Calculated properties

* CaGa$_2$ [P6$_3$/mmc], structure optimized with r2SCAN: r²SCAN + spin-orbit coupling a-axis ρ₀λ figure of merit in the constant-mean-free-path approximation 69.7 ×10⁻¹⁶ Ω m², ρ₀λ product along c (constant mean free path approximation) 139 ×10⁻¹⁶ Ω m², ρλ product (constant mean free path, from the direction-averaged conductivity) 83.6 ×10⁻¹⁶ Ω m²
* parallel bilayer of CdI2-type ZnCl2 on H-MoTe2 in AbA BcA stacking, atomic planes listed from the bottom, A/B/C for anions, layers strained to share one in-plane unit cell: DFT (LDA) (remark: not checked against measurements) vacuum-aligned VBM (upper-side vacuum) -5.020 eV, conduction band minimum relative to the top vacuum level -3.758 eV
* Ta [Im$\bar{3}$m], Ni impurity: DFT (r2SCAN) (remark: this method missed its lab check on differences between solutes) activation energy for vacancy-mediated diffusion at equilibrium, referenced to the most stable site 4.21 eV
* AlSb [F-43m], B on Sb's site: DD-RSH-CAM + a hydrogenic model with r²SCAN's band mass (remark: spin-orbit coupling matters here, and is left out) (0/-1) defect level above the top of the valence band 0.06 eV, (0/-1) defect level below the bottom of the conduction band 1.74 eV, (-1/-2) defect level above the top of the valence band 0.22 eV, (-1/-2) defect level below the bottom of the conduction band 1.57 eV
* the reaction CHCHCHCO* → CCHCHCO* + H* on Rh(111): rev-vdW-DF2 (remark: this method missed its lab check) reaction barrier measured from the adsorbed reactant 0.29 eV
* gas-phase reaction CH2CHCHCHCCH → CH2CCHCHCCH + H: CCSD(T)//PBE0-D3(BJ) enthalpy of reaction at 298 K 406.9 kJ/mol
* pristine (0001) facet of β-phase Si$_3$N$_4$, Cl atom (bonded to Zr) of intact adsorbed ZrCl4, adsorbate coverage of 0.67 per nm²: PBEsol ΔSCF on r²SCAN+rVV10 geometries (remark: not checked against measurements; the surface is metastable, as it has a lower form) Cl 2p3/2 binding energy shift relative to Cl bonded to Zr in gas-phase ZrCl$_4$ -2.18 eV
* aqueous cleavage of the Si-O bond of Si(OH)3-OAl(OH)3⁻ (a cluster model of a silicate of Al) by water (helped by H3PO4), 1 M etchant, 3 more waters treated explicitly, associative channel: PBE0-D3(BJ)/SMD//B3LYP-D4 (remark: this method missed its lab check; the metal has fewer neighbors than in many solids, so may react far more easily than its film; the metal may hold too few waters; forms with a further bridge, which can be much lower, were left out) ΔG‡ at 25 °C (maximum rise in G from the reactants or any prior minimum) 82.2 kJ/mol, lg(k/s⁻¹) per bond from Eyring theory at 25 °C and c(etchant) = 1 mol/L -1.6
* the reaction H2O* + O* → 2 OH* on Mo(110): harmonic transition-state theory on optB88-vdW//rev-vdW-DF2 (remark: the same calculation in rev-vdW-DF2 missed its lab check on barriers) log10 of the backward rate constant in site⁻¹ s⁻¹ at 300 °C and unit coverages 8.6
* the gas-phase reaction Ta(N(CH3)2)5 → Ta(CH3NCH2)(N(CH3)2)3 + HN(CH3)2: optB88-vdW//PBE0-D3(BJ) (remark: not checked against measurements) enthalpy of reaction at 298 K 107.6 kJ/mol
* initially bare Ru(0001), after adsorbing 11.9 H per nm², removal of one surface atom as Ru(g), 0.76 nm² cell: RPBE//r²SCAN+rVV10 (remark: not checked against measurements; an upper bound) ΔE$_{rem}$ (minimum over sites found, any ligands supplied by the surface) 7.42 eV
* interstitial Cl in amorphous InGaZnO4 of low density (4.75 g/cm³), at a site where it rests at charge -1 as a chloride ion, with Cl bonded to Zn at 2.36 Å, Zn at 2.37 Å, Fermi level at the conduction band minimum, against ½Cl2: HSE06 (relaxed in HSE06) (remark: a learned potential made the glass; not checked against measurements; one site in one model) formation energy in charge state -1 -1.59 eV
* P42/nmc-phase Hf$_{0.5}$Zr$_{0.5}$O$_2$ whose cation sites are 18.8% Cr and whose O sites are 4.69% vacant, the vacancies compensating the dopant, unstressed, disorder represented by a single Hf$_{13}$Zr$_{13}$Cr$_6$O$_{61}$ quasirandom cell: DFT-PBEsol (remark: not checked against measurements; the tetragonal cell is distorted, and is tetragonal only on average) smallest of the three pseudocubic lattice parameters 5.035 Å, intermediate-length cell edge in the pseudocubic setting 5.037 Å, length of the longest pseudocubic cell edge 5.152 Å
* O vacancy with 2 N in place of 2 O beside it near the interface of amorphous HfO$_2$ on amorphous In$_2$O$_3$, at a depth of 2.0 Å in amorphous HfO$_2$ from interface 1: HISS (remark: one site in one model; a nearby site is lower; a lower state of another sort isn't counted; includes a wider rearrangement of the stack; an unsure charge correction; the same calculation in HSE06 missed its lab check) ε(+4/+3) − E$_{VBM}$, a-In$_2$O$_3$ 1.94 eV
* gas-phase formation of SiCl$_3$CH$_3$ and AlH(CH$_3$)$_2$ from SiHCl$_3$ and Al(CH$_3$)$_3$ via ligand exchange: ωB97M-V//ωB97X-D3(BJ) (remark: not checked against measurements) ΔH$_{rxn}$ at 298 K -19.8 kJ/mol, Gibbs free energy change for the reaction at 100 °C and 1 bar -19.7 kJ/mol, Gibbs free energy change for the reaction at 200 °C and 1 bar -20.1 kJ/mol, Gibbs free energy change for the reaction at 300 °C and 1 bar -20.6 kJ/mol, Gibbs free energy change for the reaction at 400 °C and 1 bar -21.1 kJ/mol
* elementary step OCHCHCO* + * → OCCHCO* + H* on Co(0001): r²SCAN+rVV10//rev-vdW-DF2 (remark: not checked against measurements) ΔE$_r$ (each adsorbed species calculated separately) -0.02 eV
* the gas-phase dissociation iPr-amd → (CH3)2CHNC(CH3)NC(CH3)2 + H, parent molecule: the neutral radical of the N,N'-diisopropylacetamidinato ligand: ωB97M-V//ωB97X-D3(BJ) (remark: not checked against measurements) bond dissociation energy (BDE) at 0 K 1.31 eV
* Ca-doped m-ZrO$_2$ (P21/c), 3.12 cat% Ca, with 1.56% compensating O vacancies, Zr$_{31}$CaO$_{63}$ SQS supercell, one configuration, matched to the polar phase's (001) plane at -3% biaxial strain, own lowest-energy orientation: r²SCAN+rVV10 mean Bader charge on Ca atoms 1.56 e, mean Bader charge on Zr atoms 2.67 e, mean Bader charge on O atoms -1.34 e
* gas-phase dissociation Ni(CO)(PMe3) → Ni(CO) + PMe3: r²SCAN-D4//ωB97X-D3(BJ) (remark: not checked against measurements) bond dissociation energy (BDE) at 0 K 2.14 eV
* CH3CH2CH2CH3 adsorbed on Ni/Si-terminated NiSi(111): RPBE//rev-vdW-DF2 (remark: the same calculation in rev-vdW-DF2 missed its lab check) adsorption energy (negative values indicate binding) 0.22 eV, E$_f$ (vs. CH$_4$(g), H$_2$(g)) 2.60 eV
* freestanding (001)-oriented Hf$_{0.5}$Zr$_{0.5}$O$_2$ thin film 4 cation layers thick, cut from the ferroelectric orthorhombic Pca2_1 phase, P ∥ c, alt. Hf/Zr planes, 1×2 cell, 1 O²⁻ per 53 Å² relocated from (−) face to (+) face: HSE06 on r²SCAN+rVV10 geometries (remark: not checked against measurements; it may have no barrier to the lower form; only metastable; the k-mesh can miss a band edge) E$_{ea}$ relative to the bulk conduction-band edge (positively polarised face) 3.52 eV, electron affinity (EA) based on the bulk conduction band edge, on the face with negative polarisation charge 2.69 eV
* hydroxylated α-Al2O3(0001), with 5.1 terminal OH and 5.1 bridging OH per nm², surface O atom (bonded to 3 Al; 2.4 Å below the surface's top heavy atom; one of 14 alike): r²SCAN+rVV10 O-Al bond length (min) 1.75 Å, longest O–Al bond 1.87 Å
* S substituting for Co at the coincidence interface of Si-terminated CoSi2(111) with Ti(0001), one solute atom per 0.86 nm², matched at 7:12 surface cells, rotated by 10.9°, Ti strained by -2.2% and -2.2%: DFT-PBEsol (remark: the same calculation in r2SCAN missed its lab check; an idealized interface, with no sites tried inside the Ti; the partner has distorted; the fracture surfaces are metastable; a lower, rearranged form isn't counted; the interface was relaxed in a higher electronic state; the conductor would break within itself first) Rice-Wang change in cleavage work per impurity atom (negative when embrittling), impurity left on the CoSi$_2$ side of the cleaved interface -1.90 eV
* Σ3 (111) symmetric tilt grain boundary about the [1$\bar{1}$0] axis in CsCl-type RuAl, with P substituting for Ru, number of solute atoms per unit GB area = 1.62 nm⁻²: PBEsol + Landauer transport (remark: the same calculation in r2SCAN missed its lab check on pure metals' clean boundaries; may not be converged) RA_doped − RA_clean 0.37 fΩ m², area-normalized resistance 1.86 fΩ m², mean electron reflection probability 72.0 %, Landauer conductance per unit cross-sectional area 0.3864 ×10¹⁵ S/m²